{"formula": "Mo3Si", "sg": "Pm-3n", "case": "F substituting for Mo in an off-center position", "xc": "RPBE", "remark": "not checked against measurements", "ΔEf relative to the most stable F site (Mo-rich limit set by E_f = 0 for a native defect) [eV]": 0.65, "ΔEf relative to the most stable F site (Si-rich limit set by E_f = 0 for a native defect) [eV]": 0.00, "ΔEf relative to the most stable F site (midpoint chemical potentials) [eV]": 0.00}